Computed values

hexagonal GeSb2Te4 (R-3m)
functional: r2SCAN+D4
theoretical Kane parameter E_p for the transition across the lowest direct bandgap: 5.88 eV
theoretical optical absorption edge minus bandgap: 0.12 eV

NaSnAs (P63mc)
functional: r2SCAN+rVV10
theoretical Kane parameter E_p for the transition across the lowest direct bandgap: 3.05 eV
theoretical optical absorption edge minus bandgap: 0.75 eV

Tl₂P₂S₆ (Immm)
functional: r2SCAN meta-GGA
theoretical Kane parameter E_p for the transition across the lowest direct bandgap: 0.00 eV
theoretical optical absorption edge minus bandgap: 0.27 eV

Li₂BaGeSe₄ (I4̄2m)
functional: r2SCAN+rVV10
theoretical Kane parameter E_p for the transition across the lowest direct bandgap: 0.00 eV